TiAsCl (P3m1); PBE+D3(BJ); a-axis lattice constant 3.457 Å; cell parameter along the c axis 5.897 Å; theoretical density 4.306 g/cm³; average nearest-neighbor distance ⟨dNN⟩ 2.501 Å; mean interlayer distance 5.897 Å
Lu1 N3 Sc2 (P-3m1, no. 164); SCAN; density of states within about 0.4 eV of the Fermi energy 0.020 states/eV per atom
MoVS2Se2 (P-6m2), neutral S-on-Mo antisite, 24-atom cell, from the pure elements; revPBE (remark: doubtful: it includes the strain energy of another functional's geometry); formation enthalpy 5.86 eV
zinc-blende ZnS; r2SCAN; calculated direct gap Eg,dir 2.719 eV; vs measured: band gap 3.6 eV (sphalerite)
B2 Nb1 Ti1 (Amm2, no. 38), neutral Nb vacancy (VNb), 28-atom simulation cell; LAK; density of states within about 0.4 eV of the Fermi energy 0.406 states/eV per atom
Ge2 Pd1 Pt1 (Pmn2_1, no. 31); MACE-MPA-0 (machine-learned potential); K0 129 GPa
ScGe2SbTe5 (P3m1), Al substituting for Ge (site 1 of 2), 1 in 8; LDA (remark: doubtful: it includes the strain energy of another functional's geometry); energy of substitution -0.25 eV
Hf1 S1 Se1 (P2/m, no. 10), two-dimensional crystal, 3-layer stack; r²SCAN+D3(BJ); average nearest-neighbor distance ⟨dNN⟩ 2.578 Å; separation of the outermost nuclei along the surface normal 15.38 Å; mean interlayer distance 6.091 Å
ordered Ge0.4Si0.6 (R3m, no. 160), neutral Si-on-Ge antisite (SiGe) (site 1 of 4), in the germanium-rich limit, using a cell of 40 atoms; PBEsol (remark: doubtful: it includes the strain energy of another functional's geometry); formation enthalpy -0.07 eV
Al1 Cu1 (P4/mmm, no. 123); PBE; theoretical density 5.544 g/cm³; average nearest-neighbor distance ⟨dNN⟩ 2.620 Å; mean separation ⟨d⟩ between copper and its 12 closest neighbors 2.691 Å; mean separation ⟨d⟩ between aluminum and its 12 closest neighbors 2.691 Å; vs measured: Al1 Cu1 (body-centered orthorhombic): density 5.13 g/cm³
F4 In1 Ti1 (P-43m, no. 215), neutral Ti-on-In antisite (TiIn), 24-atom simulation cell; PBEsol (remark: doubtful); largest local spin magnetic moment μ_spin 1.131 μB
ordered W0.5Mo0.5N (P6_3/mmc, no. 194); r2SCAN; density of states within about 0.4 eV of the Fermi energy 0.346 states/eV per atom
Cu1 O4 Sr2 (I4/mmm, no. 139), (001) surface, thickness t = 12.1 Å; LDA; E_vac − EF 4.10 eV
Se1 Te1 Zr1 (P3m1, no. 156), two-dimensional crystal, 3-layer stack; optB86b-vdW; density of states within about 0.2 eV of the Fermi energy 0.254 states/eV per atom
Mg2ZnO3 (P-3m1), Sb substituting for Zn, 1 in 6; vdW-DF-C09; calculated largest energy gap near the Fermi level 1.544 eV; calculated E_LUMO − E_HOMO 0.000 eV
MnPS3 (C2/m); LDA (remark: not the ground state; doubtful: it includes the strain energy of another functional's geometry); E_f -0.33 eV per atom